First-principles data

compound  space group  case  theory  VBM depth below vacuum [eV]  experiment
Ag2SbBS4(100) slab  Pmn2_1  outermost layer a half-occupied layer of Ag, subsurface S, SbBS2, S, 2 Ag and S, from the bulk band edges  r2SCAN  5.99  -
Ni2Te3O8  C2/c  (100) surface, ending in half a plane of O over half a plane of Te, half a plane of O and O, from the bulk band edges  HSE06  6.33  -
Ba2CoF6(001) slab  I4/mmm  outermost layer F, subsurface Ba, from the bulk band edges  r2SCAN+U  5.51  -
La6MoO12(21-34) slab  R-3  outermost layer 2 O, subsurface La6MoO8, from the bulk band edges  r2SCAN  5.07  -
Ge-III(001) slab  -  outermost layer Ge, subsurface Ge, from the bulk band edges  HSE06  5.29  Ge (Fd-3m): ionisation energy 4.8 eV (vacuum-cleaved surface)
Ge3As2Se6(0001) slab  R-3m  outermost layer Se, subsurface As, from the bulk band edges  HSE06  4.84  -
half-Heusler TiRhSb(111) slab  F-43m  outermost layer Sb, subsurface Rh, from the bulk band edges  HSE06  4.96  -
Ba2Ag2NiO2Se2(001) slab  I4/mmm  outermost layer a half-occupied layer of Se, subsurface 2 Ag, from the bulk band edges  HSE06  6.43  -
6H-perovskite Ba3MgSb2O9(10-10) slab  -  outermost layer Ba2O2 (out of Ba2Sb2O2), subsurface 2 O, 2 Sb (out of Ba2Sb2O2) and 4 O, from the bulk band edges  HSE06  5.55  -
betaII-Li2FeSiO4(010) slab  -  outermost layer 2 Li, subsurface 2 O, from the bulk band edges  r2SCAN+U  4.36  -
scheelite-type BaMoO4(101) slab  I4_1/a  outermost layer Ba, subsurface O, from the bulk band edges  HSE06  6.67  -
Ca2NF(100) slab  Fd-3m  outermost layer Ca, subsurface NF, from the bulk band edges  HSE06  3.37  -
Ag2In2TeSe3  C2  (110) surface, ending in Ag over Se, from the bulk band edges  r2SCAN+rVV10  5.34  -
kesterite-type Ag2ZnGeS4(110) slab  -  outermost layer a half-occupied layer of AgZn, subsurface S, from the bulk band edges  HSE06  6.38  -
Ag2Pd(SO4)2(011) slab  P-1  outermost layer Ag, subsurface O, from the bulk band edges  r2SCAN  6.15  -
ZnAl2Te4(110) slab  I-4  outermost layer a half-occupied layer of AlTe2, subsurface Te, from the bulk band edges  r2SCAN+rVV10  6.01  -
NH4AlF4(001) slab  P4_2/mbc  outermost layer a half-occupied layer of H, subsurface a half-occupied layer of N, a half-occupied layer of H and F, from the bulk band edges  HSE06  7.48  -
rock salt SrS(210) slab  Fm-3m  outermost layer a half-occupied layer of SrS, subsurface SrS, from the bulk band edges  HSE06  5.23  -
LiMo2SbO8(001) slab  C2/c  outermost layer a half-occupied layer of LiO2, subsurface O, from the bulk band edges  HSE06  8.00  -
β-V2O5  P21/m  (001) surface, ending in half a plane of O over O, from the bulk band edges  HSE06  9.72  -
CaFe3O5(001) slab  Cmcm  outermost layer a half-occupied layer of Fe, subsurface O, from the bulk band edges  r2SCAN+U  4.71  -
beta-BaB4O7(001) slab  -  outermost layer BaB2O3 (out of BaB4O3), subsurface 2 B (out of BaB4O3), 4 O, 4 O, BaB4O3 and BaB4O3, from the bulk band edges  r2SCAN  5.58  -
Y3InO6  R-3  (21-34) surface, ending in Y2O2 over O, from the bulk band edges  r2SCAN  5.53  -
K6Na3AlSb4  P63/mmc  (0001) surface, ending in half a plane of K over Na3AlSb3, from the bulk band edges  r2SCAN+rVV10  2.70  -
SrAs2O6(10-10) slab  P6_3/mcm  outermost layer 2 O, subsurface As, from the bulk band edges  r2SCAN  9.10  -
BaMn2Si2O7(110) slab  C2/c  outermost layer O, subsurface O and O, from the bulk band edges  r2SCAN+U  5.39  -
C20H26MnN4O12S2(1-10) slab  P-1  outermost layer H (out of MnC2H4N2O4), subsurface C (out of C4O), HN (out of H2N), C (out of CH2), H (out of HO2), C (out of CH) and CH, from the bulk band edges  HSE06  6.02  -
CaH2P2O7  C2/c  (112) surface, ending in H over O, O, O and H, from the bulk band edges  HSE06  8.97  -
Sr2Mn3(HPO4)2(PO4)2  P21/c  (100) surface, ending in O over Sr, from the bulk band edges  HSE06  6.24  -
Hg2CdSeS2(110) slab  Cmc2_1  outermost layer HgCdSeS, subsurface HgCdSeS, from the bulk band edges  HSE06  6.06  -
Ba2SrAs4(101) slab  Fdd2  outermost layer 2 As, subsurface Sr, from the bulk band edges  r2SCAN+rVV10  3.93  -
LiAsO3(110) slab  C2/c  outermost layer O (out of AsO2), subsurface AsO (out of AsO2) and O, from the bulk band edges  HSE06  11.00  -